First-principles data

We ran r2SCAN+rVV10 on HBr adsorbed on a bare TaC(100) slab (coverage 0.78 per nm², reacted: split into Br (on Ta) and H (on Ta), 1 Br-H bond opened) and found that its adsorbate Bader charge (all original atoms) is -1.09 e and its Φ(with adsorbate) − Φ(without adsorbate) is 0.89 eV.